Computed values

crystal  symmetry  case  functional  formation enthalpy [eV]
Fe3Co  Cmmm  neutral Co vacancy, 32-atom cell, Co-rich  MACE-MPA-0 (machine-learned potential)  2.11